Computed values

Q: What does HSE06 give for CaLa(O2)2F [P1]?
A: The maximum phonon frequency ω_max at Γ (HSE06, no NAC) is 1000 cm^-1, the HSE06 Raman efficiency of the most intense line above 50 cm⁻¹ is 89.5 10⁻⁹ per cm and steradian, the total Raman scattering efficiency above 50 cm⁻¹ (HSE06, LO modes excluded) is 279.8 10⁻⁹ per cm and steradian, the integrated intensity of the strongest Raman mode normalized to the total spectral area, calculated with HSE06 is 32 % and the wavenumber of the most intense Raman band calculated with HSE06 is 1000 cm^-1.

Q: What does GGA-PBEsol give for the (114) surface of Sc2CoGa2Al10 [P4/mmm] (no spin)?
A: The work function Φ is 4.33 eV.

Q: What does r2SCAN+rVV10 give for Nb2MoO8 [Cm]?
A: The net spin moment is 0.00 μB per atom.

Q: What does r²SCAN give for LuScO3 [R-3]?
A: The shear elastic modulus is 81 GPa and the Young's modulus of elasticity is 210 GPa.

Task: estimate the r2SCANh result for Ba2TiTa2WO12 [P3].
Answer: calculated energy gap including spin-orbit interaction 4.46 eV, D_calc 6.43 g cm⁻³ and decomposition energy ΔEd (compound minus competing phases) 29 meV/atom

Q: What does r2SCAN+rVV10 give for the (0001) surface of As2Se2S [R-3m]?
A: The ionization potential is 5.39 eV.

Task: estimate the r²SCAN result for the (110) surface of CaAg2Si2 [I4/mmm].
Answer: surface energy γ 1.05 J/m²

Q: What does perturbation theory (r2SCAN) give for Ba4PdAs2 [Cc]?
A: The high-frequency dielectric constant used as input to AMSET is 11.3.

Q: What does r²SCAN give for Sc2GeTe3Se [R3m]?
A: The net spin moment is 0.00 μB per atom.

Q: What does r2SCAN+rVV10 give for Cu2Se [P-1]?
A: The D_calc is 7.05 g cm⁻³, the decomposition energy ΔEd (compound minus competing phases) is 42 meV/atom and the cohesive energy Ec is 3.77 eV/atom.
In the lab, Cu2Se (cubic C1, Fm-3m) shows a density of 6.84 g/cm³. In the lab, Cu2Se (phase not stated) shows a cohesive energy of 3.34 eV per atom (heats of formation).

Q: What does GGA-PBEsol give for Lu3PtAu2Sn3 [Imm2]?
A: The D_calc is 11.66 g cm⁻³, the decomposition energy ΔEd (compound minus competing phases) is 4 meV/atom and the electronic DOS g(EF) is 0.34 per eV per atom.

Q: What does r²SCAN give for KTaS2 [P6_3/mmc]?
A: The D_calc is 5.95 g cm⁻³, the decomposition energy ΔEd (compound minus competing phases) is 49 meV/atom and the cohesive energy Ec is 5.01 eV/atom.

Q: What does r2SCAN, without spin-orbit coupling, over all directions give for CuAu3Ga2Al2Te8 [P-4]?
A: The average electron effective mass is 0.07 m0.

Task: estimate the HSE06 result for B2OS2 [Cmc2_1].
Answer: calculated Eg (direct) 4.60 eV, D_calc 2.65 g cm⁻³ and decomposition energy ΔEd (compound minus competing phases) 143 meV/atom

Q: What does r2SCAN+rVV10 give for the (110) surface of P4O6Se [P2_1/c]?
A: The surface energy γ is 0.15 J/m².

Task: estimate the r²SCAN result for Tc2CuIn8 [P4/mmm].
Answer: net spin moment 0.08 μB per atom

Q: What does r2SCAN, static, by perturbation theory give for Ga2PSe [P6_3mc]?
A: The static Kurtz–Perry effective NLO coefficient dKP is 64.94 pm/V and the maximum static SHG coefficient for parallel polarizations is 146.55 pm/V.

Q: What does HSE06 give for HfSn2S4 [Pnma] (carriers: electrons)?
A: The smallest principal electron effective mass (HSE06) is 0.23 m0, the HSE06 electron effective mass along the heaviest direction is 10.27 m0, the assured conduction-band density of states effective mass at the HSE06 level is 2.36 m0, the electron Fermi-surface complexity factor calculated with the HSE06 hybrid functional is 6.7, the assured n-type complexity factor calculated with the HSE06 hybrid functional is 6.7 and the min[E_CB2(k) − E_CB1(k)] for k near the CBM (HSE06) is 0.00 eV.

Q: What does r2SCAN+rVV10 give for PtHf11S24 [P-31m] (temperature: 300)?
A: The relative weight of four-phonon processes in the scattering of heat-conducting phonons at 300 K (r2SCAN Boltzmann transport) is 5.5 % and the MFP below which phonons contribute 50% of κ_lat at 300 K (r²SCAN, BTE) is 134.0 nm.

Task: estimate the phonons alone in r2SCAN, at 300 K result for HoTaB4 [P6/mmm].
Answer: electron MFP at 300 K from r²SCAN 25.0 nm

Task: estimate the r²SCAN result for BaMg(TeO3)2 [R-3].
Answer: D_calc 5.13 g cm⁻³, decomposition energy ΔEd (compound minus competing phases) 271 meV/atom and cohesive energy Ec 4.27 eV/atom

Task: estimate the HSE06 result for PbPt3O7 [R-3].
Answer: calculated energy band gap 2.99 eV

Task: estimate the r2SCAN with the gap of HSE06, with independent particles result for rocksaline MgMoN2.
Answer: thin-film extinction coefficient (k) at λ = 365 nm 1.12 and refractive index n of the film at 365 nm 3.97

Task: estimate the r2SCAN+rVV10 result for Ir5Se8 [C2/m].
Answer: D_calc 10.38 g cm⁻³, decomposition energy ΔEd (compound minus competing phases) 124 meV/atom, cohesive energy Ec 4.84 eV/atom and electronic DOS g(EF) 0.26 per eV per atom